When LiTlPb2 (#123) is calculated with DFT-r2SCAN, the calculated band gap is 0.00 eV.
When CoMnF4 (#123) is calculated with r2SCAN+U, the net magnetic moment is 0.33 μB/atom.